Crystal	Symmetry	System	Theory	Remark	Result	measured
cubic NiSnSb	F-43m	-	r2SCAN	-	lattice constant a 6.309 Å; density 7.913 g/cm³; mean distance to the nearest neighbour 2.732 Å	-
tetragonal Mg4AgAl	I422	-	r2SCAN	doubtful: the k-mesh, or the interpolation on it, may be too coarse	lattice constant a 6.776 Å; lattice constant c 5.387 Å	-
Al2S2ClBr	Cm	+2.4% biaxial strain in the (010) plane	HSE06+D3	-	lattice constant a 14.47 Å; lattice constant b 3.663 Å; lattice constant c 6.898 Å; density 2.319 g/cm³; mean distance to the nearest neighbour 2.206 Å; shortest distance from Br to its first shell of neighbours 2.241 Å	-
cubic ZrIrPdAl	F-43m	-	r2SCAN	-	lattice constant a 6.375 Å; density 10.69 g/cm³; mean distance to the nearest neighbour 2.760 Å	-
A15 Ti3Pd	-	-	r2SCAN	-	lattice constant a 5.046 Å; density 6.461 g/cm³; mean distance to the nearest neighbour 2.598 Å	a = 5.055 Å (A15)
tetragonal Pd2Cu2InSn	I4mm	-	r2SCAN	-	lattice constant a 3.795 Å; lattice constant c 13.83 Å; density 9.559 g/cm³; mean distance to the nearest neighbour 2.649 Å; shortest distance from Pd to its first shell of neighbours 2.604 Å; longest distance from Pd to its first shell of neighbours 2.838 Å	-
tetragonal TaGa2Al	I4/mmm	-	r2SCAN	-	lattice constant a 3.808 Å; lattice constant c 8.530 Å; density 9.326 g/cm³; mean distance to the nearest neighbour 2.693 Å	-
hexagonal AsSeCl	P63mc	-	rev-vdW-DF2	-	lattice constant a 3.730 Å; lattice constant c 12.08 Å; density 4.322 g/cm³; mean distance to the nearest neighbour 2.651 Å	-